First-principles data

1. sulfur in P3_221: GW (G₀W₀@LDA) computed energy gap 4.37 eV; vs experiment: S (native sulfur, Fddd): band gap 2.6 eV (approximate)
2. TiTa2Si6 in C222: PBE volume per atom 14.5 Å³/atom
3. Sn2GeSi7 in Cm, (010) plane strained biaxially by +1%: PBE longest center-to-vertex distance in the Si coordination polyhedron 2.639 angstrom, (010) out-of-plane strain -0.455 %
4. HfSSe in P3m1, +4.5% uniaxial deformation along [0001], cell otherwise fixed: PBE0@PBE computed energy gap 1.97 eV
5. Na2InScF6 in Fm-3m: PBEsol orientationally averaged effective hole mass (harmonic average) 0.926 m_e
6. SnSiO4 in Cmmm, (001) plane strained biaxially by -2%: GW (G₀W₀@PBE) computed energy gap 4.54 eV
7. Pt4SiGe3 in Pm, (001) plane strained biaxially by +2%: PBEsol density of states N(E) averaged over approximately E_F ± 0.2 eV 0.249 states/eV per atom, strain-induced change in total energy 8.877 meV/atom, mean biaxial stress (tension positive) 4.435 GPa
8. SnTiS4, sheet, under an in-plane biaxial strain of -2.4%: r2SCAN VBM depth below vacuum 6.50 eV